Calculated properties

We ran BEEF-vdW on V6MoAl in Pm-3 and found that its near-Fermi-level density of states (DOS, window half-width ≈ 0.4 eV) is 1.131 states/eV per atom.
We ran r2SCAN+rVV10 on Ti2Au (001) in I4/mmm (16.7-Å-thick slab) and found that its near-Fermi-level density of states (DOS, window half-width ≈ 0.2 eV) is 1.146 states/eV per atom.
We ran DFT (LDA) on Ga substituting for Ta in TaSi2 in P3112 (1 in 9) (remark: doubtful: the average over energy may be far from the value at the Fermi level itself, and can even change the other way) and found that its near-Fermi-level density of states (DOS, window half-width ≈ 0.4 eV) is 0.297 states/eV per atom.
We ran r2SCAN+SOC on Mg4PtCu in I422 and found that its near-Fermi-level density of states (DOS, window half-width ≈ 0.4 eV) is 0.378 states/eV per atom.
When InGa2As2Sb (100) in Imm2 (6.3-Å-thick slab) is calculated with PET-MAD-S 1.6 (machine-learned potential), the surface energy σ is 0.58 J m⁻².
When Ca_Sr in Sr2MgAg3Bi4 in C222 (1 out of 6) is calculated with mBEEF, the near-Fermi-level density of states (DOS, window half-width ≈ 0.4 eV) is 0.157 states/eV per atom.
We ran hybrid DFT (HSE06) on Sn_Al in CaAl2B2O7 in R32 (1 out of 8) and found that its calculated occupied-unoccupied gap is 1.986 eV, its net μ_spin per cell is 1 μB and its largest on-site spin moment is 0.210 μB.
We ran LDA+U on a sheet of UNI in P4/nmm (2 layers) and found that its calculated bandgap energy is 0.90 eV.
We ran hybrid DFT (HSE06) on TlInTiF6 (010) in Cm (9.1-Å-thick slab) and found that its surface energy σ is 0.07 J m⁻².
We ran DFT (LDA) on I substituting for Se (site 2 of 4) in HfZrSn2Se8 in P-3m1 (1 in 24) (remark: doubtful) and found that its net μ_spin per cell is 0.001 μB and its largest on-site spin moment is 0.000 μB.
When ZnVO3 (100) in Pnma (10.2-Å-thick slab) is calculated with DFT-PBEsol, the electron work function is 4.44 eV.
When MgCu3Ga2 (10-10) in P63/mmc (7.2-Å-thick slab) is calculated with DFT-PBEsol, the surface energy σ is 1.42 J m⁻².
When Ru_Fe in FeF3 in I41/amd (1 out of 8) is calculated with DFT (r2SCAN), the energy of substitution is 3.08 eV.
When SrVCoP2 (100) in I-4m2 (3.8-Å-thick slab) is calculated with WC, the near-Fermi-level density of states (DOS, window half-width ≈ 0.2 eV) is 1.060 states/eV per atom, the spin polarization near E_F is -2.24 % and the largest on-site spin moment is 1.735 μB.
We ran DFT (LDA) on Cd_Si in orthorhombic Cu2ZnSiS4 (1 out of 4) (remark: doubtful: it includes the strain energy of another functional's geometry) and found that its energy of substitution is 2.00 eV.
We ran hybrid DFT (HSE06) on SrCaPt2Al6 in Amm2 and found that its V/N is 20.3 Å3/atom.
We ran r2SCAN+rVV10 on V_O^0 in Sr2FeTaO6 in Fm-3m (relative to the pure elements, supercell of 30 atoms) (remark: not the ground state; doubtful: the run may have ended in a false, metastable or unconverged electronic or spin state) and found that its ΔE_f is 5.14 eV.
When a neutral Li vacancy in LiPtIn2 in Fm-3m (32-atom cell, from the pure elements) is calculated with DFT-PBEsol (remark: doubtful), the ΔE_f is 0.47 eV.
We ran hybrid DFT (HSE06) on Ag2Cu5 (101) in I4/mmm (8.2-Å-thick slab) and found that its near-Fermi-level density of states (DOS, window half-width ≈ 0.2 eV) is 0.265 states/eV per atom.
When Rb2TeSe2 in Cmc21 is calculated with DFT (r2SCAN), the lattice parameter a is 8.009 Å, the length of lattice vector b is 11.09 Å, the c-axis length is 8.090 Å, the density ρ is 4.221 g/cm³, the mean nearest-neighbour (NN) spacing is 2.958 Å and the mean Te–neighbor distance (2 nearest neighbors) is 2.579 Å.
We ran DFT-PBEsol on Sc2TiMnSi2 (001) in P-4m2 (14.1-Å-thick slab) and found that its magnetic moment per atom is 0.17 μB per atom.
When an atomically thin sheet of Re2S3Se in P-1 (2 ML) is calculated with DFT (LDA), the electron affinity is 4.75 eV.
When RuFeRhGa (110) in F-43m (6.3-Å-thick slab) is calculated with DFT-PBEsol, the electron work function is 4.85 eV.
When ScNbO4 in C2/m is calculated with MS-B86bl (remark: doubtful: it includes the strain energy of another functional's geometry), the heat of formation is -3.01 eV/atom.
We ran HSEsol+SOC on Na substituting for Ta in D022 TaAl3 in I4/mmm (1 in 9) and found that its near-Fermi-level density of states (DOS, window half-width ≈ 0.4 eV) is 0.153 states/eV per atom.
When Vac_C^0 (site 1 of 3) in VTi3C3N in R3m (32-atom host supercell) is calculated with hybrid DFT (HSE06), the near-Fermi-level density of states (DOS, window half-width ≈ 0.4 eV) is 0.262 states/eV per atom.
We ran PBEsol+DMFT on a slab cut parallel to the (0001) plane of Ni2Sn3 (approximately 12 Å thick, with Ge on the outermost Sn sites) and found that its calculated bandgap energy is 0.00 eV.
We ran r2SCAN+rVV10 on Mo2RhNi (110) in Pmmm (4.4-Å-thick slab) and found that its surface energy σ is 2.76 J m⁻².
We ran hybrid DFT (HSE06) on ScPdAu4 in C2/m (remark: doubtful: it includes the strain energy of another functional's geometry) and found that its heat of formation is -0.53 eV/atom.
When As_Al in Co2AlSi2 in P-3m1 (1 out of 6) is calculated with hybrid DFT (HSE06), the near-Fermi-level density of states (DOS, window half-width ≈ 0.4 eV) is 0.181 states/eV per atom.
When BaSr2CrF8 (110) in P-1 (10.6-Å-thick slab) is calculated with hybrid DFT (HSE06), the magnetic moment per atom is 0.33 μB per atom.
When Ti_Al^0 in Ti2ZnAl in P4/mmm (relative to the pure elements, supercell of 32 atoms) is calculated with DFT-PBEsol, the ΔE_f is 1.00 eV.